Calculated properties

When AuLiCsSb [R3m] is calculated with r2SCAN+rVV10, the DOS at E_F is 0.025 per eV per atom. We ran r²SCAN on PuMgS2 [P-3m1] and found that its DOS at E_F is 0.10 per eV per atom. We ran r²SCAN on Pd8Si [I4/mmm] and found that its DOS at E_F is 1.11 per eV per atom. When InTiHf2 [P4/mmm] is calculated with r²SCAN, the DOS at E_F is 0.72 per eV per atom. When Al12ZnMg16 [I-43m] is calculated with r²SCAN, the DOS at E_F is 0.29 per eV per atom. When Sc5Sb2As2 [Cmce] is calculated with r²SCAN, the DOS at E_F is 0.58 per eV per atom. We ran r²SCAN on Zn6AgCo [P4/mmm] and found that its DOS at E_F is 0.20 per eV per atom. When PdRhTiMg [F-43m] is calculated with r²SCAN, the DOS at E_F is 0.70 per eV per atom.